First-principles data

cubic SrPtGe in P213 by HSE06 → density of states within about 0.4 eV of the Fermi level 0.198 states/eV per atom
orthorhombic InGa5P4As2 in C222, neutral P_Ga defect (site 2 of 3), 24-atom cell, from the pure elements by LDA (remark: doubtful: it includes the strain energy of another functional's geometry) → formation energy 2.39 eV
rhombohedral Nb2W5 in R-3m by SevenNet-0 (machine-learned potential) → bulk modulus 278 GPa
Li4HF3 in Pm-3m, O substituting for F, 1 in 12 by r2SCAN → net spin moment of the cell 1 μB, largest spin moment on one atom 0.586 μB
monoclinic Sn2Ge3Si7 in Pm by SCAN → computed widest gap near the Fermi level 0.544 eV, computed gap between filled and empty levels 0.544 eV
Sc3Pt2Ga3, thin film exposing the (10-10) face, about 12 Å thick (on the ordered crystal's own axes) by BEEF-vdW → density of states within about 0.2 eV of the Fermi level 0.559 states/eV per atom
tetragonal La2Pt4AlGe3 in P-4m2, neutral V_Pt defect (site 3 of 3), 30-atom cell, from the pure elements by PET-OMat-S (machine-learned potential) → formation energy 2.46 eV
PtCu4, thin film exposing the (001) face, about 7 Å thick, with Fe for the outermost Cu by HSEsol → net magnetic moment 1.38 μB per atom
(001) orthorhombic cadmium telluride surface in Pnma, 11.5 Å film by PBEsol → electron affinity 4.08 eV [experiment: CdTe (cubic, F-43m): electron affinity 4.28 eV]
rhombohedral iridium trioxide in R-3c by HSE06 → computed band gap 0.00 eV
monoclinic AlB2N3 in Pm, S_N defect (site 4 of 6), 1 in 36 by PET-OMat-S (machine-learned potential) → substitution energy 2.26 eV
orthorhombic GaAlSe3 in Cmc21, isolated sheet, 3 layers by r2SCAN+D3(BJ) → ionization potential 6.27 eV